Calculations on the gas-phase reaction Cu(acac)2 → Cu(acac)(CH3) + CH3C(O)CHCO (acac: acetylacetonate) with ωB97M(2)//PBE0-D3(BJ) (remark: not checked against measurements) yield a ΔrH(298 K) of 254.2 kJ mol⁻¹. Calculations on the ligand-exchange pathway from ZrF4 + Al(C2H5)3 to Zr(C2H5)F3 + Al(C2H5)2F in the gas phase with PBE0-D3(BJ)//ωB97X-D3(BJ) (remark: not checked against measurements) yield a ΔrH(298 K) of 15.8 kJ mol⁻¹.